| Compound | Case | Theory | Remark | Result |
|---|---|---|---|---|
| reaction Ru(acac)2(CO)2* → Ru(acac)2(CO)* + CO* on Ru/Si-terminated CsCl-type RuSi(110) | acac: acetylacetonate | rev-vdW-DF2 | - | d$_{TS}$(Ru-C), breaking bond 2.35 Å; magnitude of the TS imaginary frequency with the slab atoms held fixed 20 cm^-1; net adsorbate charge at the transition state from Bader analysis -0.35 e; ZPVE correction to the forward barrier height -0.03 eV |
| surface reaction Ru(CO)$_{2}$_ads → Ru(CO)_ads + CO_ads on Ru(0001) with an O precoverage of 11.8 × 10¹⁴ atoms/cm² | periodic surface cell of 1.02 square nanometres | rev-vdW-DF2 | the barrier may be too high, as the path starts above the reactants' lowest state; the saddle has no imaginary mode on a rigid slab; the barrier may be too low, as DFT didn't follow the whole path | d$_{TS}$(Ru-C), breaking bond 2.82 Å; net adsorbate charge at the transition state from Bader analysis 0.49 e; ZPVE correction to the forward barrier height -0.03 eV |
| reaction Ru(EtCp)* + H* → Ru* + EtCpH* on Al-terminated RuAl(100) | EtCpH: 1-ethylcyclopentadiene | rev-vdW-DF2 | the saddle is only one stage's, and another may be higher; a much lower path may exist; DFT didn't follow the whole path | d$_{TS}$(Ru-C), breaking bond 3.09 Å; C-H bond length in the transition state (forming bond) 1.65 Å; magnitude of the TS imaginary frequency with the slab atoms held fixed 889 cm^-1; net adsorbate charge at the transition state from Bader analysis -2.78 e; ZPVE correction to the forward barrier height -0.14 eV |